{"formula": "zero-bias junction of FE Hf0.5Zr0.5O2(001) (Pca2_1) with Ti-terminated TiN(111) on both sides", "case": "8 cation planes thick, ordered alloy, rock-salt TiN strained to fit the film, abrupt single-domain model, polarization counted from cubic fluorite, with Mo in place of the metal of the electrode's first plane at its top interface, polarized away from the top interface, at the interface that the polarization points toward", "xc": "r²SCAN+rVV10", "remark": "not checked against measurements; the film became distorted at an interface; the film reconstructed here", "number of contacts from film O to electrode Ti, normalized by interface area [per nm²]": 22.7, "d_min(O_film–Ti_electrode) [angstrom]": 2.08, "mean contact distance d(O_film–Ti_electrode) [angstrom]": 2.18, "number of contacts from film Hf to electrode Ti, normalized by interface area [per nm²]": 12.6, "d_min(Hf_film–Ti_electrode) [angstrom]": 2.86, "mean contact distance d(Hf_film–Ti_electrode) [angstrom]": 3.28}
{"formula": "a shorted capacitor of polar (Pca21) HfO2 (001) between Ti-ended TiN(111) electrodes", "case": "8 cation planes thick, rock-salt TiN strained to fit the film, abrupt single-domain model, polarization counted from cubic fluorite, with 1/2 O removed and 1/2 F added for each outermost cation at its top interface, polarized toward the top interface, at the interface that the polarization points away from", "xc": "r²SCAN+rVV10", "remark": "not checked against measurements", "number of contacts from film O to electrode Ti, normalized by interface area [per nm²]": 22.9, "d_min(O_film–Ti_electrode) [angstrom]": 2.07, "mean contact distance d(O_film–Ti_electrode) [angstrom]": 2.16, "number of contacts from film Hf to electrode Ti, normalized by interface area [per nm²]": 28.0, "d_min(Hf_film–Ti_electrode) [angstrom]": 2.91, "mean contact distance d(Hf_film–Ti_electrode) [angstrom]": 3.45}